Calculated properties

According to GGA-PBEsol, a neutral Mn vacancy (V$_{Mn}$) in TaNbMoMn (space group F$\bar{4}$3m) (32-atom host supercell, chemical potentials taken from the elemental phases) has a ΔE$_f$ of 3.10 eV.